First-principles data

Within r2SCAN, an O atom (bonded to 3 In and 1 Zn; 2.81 Å from the defect) at an O vacancy holding one H (charge -1; as H on metal; the missing O was bonded to 2 In and 2 Zn; nearest metals Zn at 1.9 Å, In at 2.2 Å, In at 2.3 Å, Zn at 2.3 Å and Zn at 3.0 Å) in amorphous In-Ga-Zn oxide (In:Ga:Zn = 3:1:1) (remark: not checked against measurements; a learned potential made the glass; it may ionize in a larger cell; metals trap two of the electrons, and in HSE06 such forms are almost never as stable as charge +1; without the cell's charged background, about 0.2 eV higher per unit of positive charge; with the core hole its sign may differ) is found to have an initial-state oxygen 1s core-electron binding energy minus its mean value in the film without defects of -0.28 eV and a defect-induced initial-state shift in the O 1s binding energy of the same atom of -0.01 eV.
a Si dangling bond (backed by two Si and one O) near the interface of HfSiO4 on Si(001) (0.7 Å into the Si from interface 1, the upper (001) face of Si against HfSiO4, total charge 0, reaction: Si-H + H′2 → Si-H′ + HH′) was studied in r²SCAN+rVV10 (remark: one path at one site in one model; the same calculation in HSE06 missed its lab check), where its forward activation energy equals 2.14 eV.
Within HSE06, the Y–Cl complex (Y(Al)–Cl(O)) in corundum (Al2O3) (charge 0, spin 1/2, about C1 symmetry, nucleus: O with 3 Al at 1.79 to 1.90 Å and 1 Y at 2.09 Å, 2.09 Å from the atom with the most spin) (remark: this charge is never the stable one) is found to have a principal component of A(¹⁷O) with the smallest absolute value of 4.30 MHz, a ¹⁷O principal hyperfine coupling constant (middle by magnitude) of 4.76 MHz, a ¹⁷O HFC principal value Aii (greatest in magnitude) of -8.28 MHz and an A_iso^core(¹⁷O) of 2.24 MHz.
Within PBEsol, the band of the umbrella of CH3 bonded to Al (one mode per cell) at the reacting site before the step AlMe2* → AlMe* + Me* (earlier: AlMe3 monomer dissociates at its bond to Me) on bare Ru(0001) (1.0 nm² cell) (remark: such values missed their lab check in r2SCAN+rVV10; one Me had left the Al atom beforehand, which the equation doesn't show; other bonds also changed, which the equation doesn't show) is found to have a harmonic frequency ω of 1126 cm⁻¹.